Simulation summary

* hexagonal Ni7AuIn4 (space group P-6m2, No. 187): PET-OMat-S (machine-learned potential) average volume per atom 14.9 Å^3/atom
* monoclinic Mg4HgPbSe4Te2 (space group Cm, No. 8), +1.5% isotropic strain within the (010) plane: rSCAN electron band mass 0.25 m0
* orthorhombic WAs (space group Pnma, No. 62), keeping the WP lattice: DFT (PBEsol) B_0 343 GPa
* tetragonal TaRuW2Mo2 (space group I4/mmm, No. 139): hybrid DFT (HSE06) heat of formation 0.06 eV atom⁻¹
* rhombohedral Pt3AuSi6 (space group R-3m, No. 166): MACE-MPA-0 (machine-learned potential) single-crystal elastic constant C44 16.88 GPa, Voigt-Reuss-Hill Poisson ratio ν_VRH 0.419, polycrystalline longitudinal sound velocity 4.071 km s⁻¹, polycrystalline transverse sound velocity 1.522 km s⁻¹, elastic Debye temperature θ_D 201.6 K
* orthorhombic MgLaLuO4 (space group Aem2, No. 39): DFT (r2SCAN) heat of formation -3.47 eV atom⁻¹
* trigonal Ba3SSe2 (space group P-3m1, No. 164): DFT (LDA) B_0 46 GPa
* La3Fe2O7 (space group I4/mmm): r2SCAN+rVV10 heat of formation -2.90 eV atom⁻¹
* hexagonal NiSn8 (space group P-62m, No. 189): DFT (r2SCAN) average volume per atom 25.6 Å^3/atom
* hexagonal HgCoS2 (space group P63/mmc, No. 194), keeping the AuCoS2 lattice: PBEsol+DMFT largest long-lived d-shell local moment in the paramagnetic state 0.243 μ_B, maximum equal-time d-shell moment 1.346 μ_B, quasiparticle mass renormalization 1.294
* orthorhombic CdHgZn3Se5 (space group Imm2, No. 44), +2% isotropic strain within the (001) plane: DFT (r2SCAN) hole effective mass (harmonic mean over directions) 0.220 m0, E(ε) − E(0) 3.320 meV atom⁻¹, average of the two in-plane principal stresses (tension taken as positive) 1.149 GPa
* trigonal Cs2La2TeSe3 (space group P3m1, No. 156), (11-20) biaxial strain, ε_∥ = +3%, ε_⊥ = 0: DFT (r2SCAN) hole effective mass (harmonic mean over directions) 0.782 m0, E(ε) − E(0) 14.29 meV atom⁻¹, average of the two in-plane principal stresses (tension taken as positive) 1.919 GPa